Computed values

adsorption structure of NH<sub>3</sub> on bare, non-hydroxylated β-Si<sub>3</sub>N<sub>4</sub>(0001), molecularly adsorbed at 0.67 per nm² by ωB97M-V//r2SCAN+rVV10 (remark: not checked against measurements; the surface is metastable, as it has a lower form) -> adsorption energy, negative when adsorption is favourable -2.88 eV
Si(OEt)4 adsorbed on Si(100)-(2×1), with one OH and one H on each dimer, and every OH on the same side of the row, coverage 0.85 per nm², intact by RPBE-D3//r2SCAN+rVV10 (remark: not checked against measurements) -> adsorption energy, negative when adsorption is favourable -0.87 eV
CoCp2 adsorbed on 4H-SiC(0001), with one OH on each top Si atom, molecularly adsorbed at 1.02 per nm² by r2SCAN+rVV10 (remark: not checked against measurements; the gap nearly closes, so it's sensitive to the cell and method; an idealized termination) -> adsorption energy, negative when adsorption is favourable -0.53 eV
F<sub>2</sub> on fluorinated α-Al<sub>2</sub>O<sub>3</sub>(0001) with 15.3 bridging F/nm², molecularly adsorbed at 0.73 per nm² by rev-vdW-DF2//r2SCAN+rVV10 (remark: not checked against measurements) -> adsorption energy, negative when adsorption is favourable -0.07 eV
HfF<sub>4</sub> adsorbate on a hydroxylated monoclinic HfO<sub>2</sub>(-111) surface with terminal and bridging OH coverages of 2.3 and 2.3 per nm², respectively, molecularly adsorbed at 0.76 per nm² by RPBE-D3//r2SCAN+rVV10 (remark: not checked against measurements) -> adsorption energy, negative when adsorption is favourable -2.44 eV
F<sub>2</sub> on Cl-terminated Si<sub>0.5</sub>Ge<sub>0.5</sub>(100)-(2×1), with one Cl per dimer atom, molecularly adsorbed at 0.82 per nm² by RPBE-D3//r2SCAN+rVV10 (remark: not checked against measurements; one random arrangement of the alloy; at best metastable, as a reacted form is lower in r2SCAN+rVV10) -> adsorption energy, negative when adsorption is favourable -0.08 eV
iPrOH adsorbed on a free monolayer of h-BN, coverage 0.74 per nm², intact by rev-vdW-DF2//r2SCAN+rVV10 (remark: not checked against measurements) -> adsorption energy, negative when adsorption is favourable -0.29 eV
HCHO on NH-terminated TiN(111), with 1 ML NH in the next-layer N sites, molecularly adsorbed at 1.08 per nm² by vdW-DF2 (remark: not checked against measurements; an idealized termination) -> adsorption energy, negative when adsorption is favourable -0.24 eV
H<sub>2</sub>O(ads) on clean Nb(110), molecularly adsorbed at 0.81 per nm² by rev-vdW-DF2 (remark: the same calculation in r2SCAN+rVV10 missed its lab check; at best metastable, as a reacted form is lower in r2SCAN+rVV10) -> adsorption energy, negative when adsorption is favourable -0.69 eV
atomic F adsorbed on bare tetragonal W2N(001), of the β-Mo2N type, at an adsorbate coverage of 0.68 per square nanometre by vdW-DF2 (remark: the same calculation in r2SCAN+rVV10 missed its lab check; may include a relaxation of the slab itself; the clean slab may have lower forms; the surface is metastable, as it has a lower form; a bond of the surface opens) -> adsorption energy, negative when adsorption is favourable -5.38 eV, adsorption energy relative to ½ F<sub>2</sub> -4.46 eV
MeCHO adsorbed on bare Cu2O(111), coverage 0.81 per nm², intact by RPBE-D3//r2SCAN+rVV10 (remark: distant slab atoms move, so it may depend on the cell's size; the surface is metastable, as it has a lower form) -> adsorption energy, negative when adsorption is favourable -0.94 eV
O<sub>2</sub> adsorbed on the Rh(111) surface with 1.9 preadsorbed EtCp ligands per nm², periodic surface cell of 1.57 square nanometres by optB88-vdW//rev-vdW-DF2 (remark: the same calculation in rev-vdW-DF2 missed its lab check on clean surfaces) -> surface binding energy of the adsorbate, E<sub>b</sub> (negative if bound) -2.03 eV